First-principles data

α-quartz SiO2 (P3221), C–Mg complex (CO–MgSi), charge -1, spin 1/2, about C1 symmetry, nucleus: O with 2 Si at 1.59 to 1.63 Å, 2.87 Å from the atom with the most spin
functional: r2SCAN on HSE06 geometries
remark: in a test radical the isotropic part was over 25% off the all-electron value
isotropic ¹⁷O hyperfine coupling a: -21.0 MHz
axial ¹⁷O hyperfine coupling b (A∥ = a + 2b): -2.84 MHz

corundum (Al2O3), Al vacancy (VAl), charge -2, spin 1/2, about C1 symmetry, nucleus: O with 3 Al at 1.87 to 1.99 Å, with the most spin
functional: DD-PBE0 on HSE06 geometries
isotropic ¹⁷O hyperfine coupling a: -59.9 MHz
axial ¹⁷O hyperfine coupling b (A∥ = a + 2b): -129 MHz
quadrupole coupling eQVzz/h of ¹⁷O: -13.9 MHz
net spin on the atom (in its Voronoi cell): 0.841 electrons

monoclinic HfO2 (P21/c), Mg on Hf's site, charge -1, spin 1/2, about C1 symmetry, nucleus: O with 3 Hf at 2.04 to 2.18 Å, 2.71 Å from the atom with the most spin
functional: r2SCAN on HSE06 geometries
remark: this charge is never the stable one; in a test radical the isotropic part was over 25% off the all-electron value
isotropic ¹⁷O hyperfine coupling a: -13.2 MHz
axial ¹⁷O hyperfine coupling b (A∥ = a + 2b): -10.4 MHz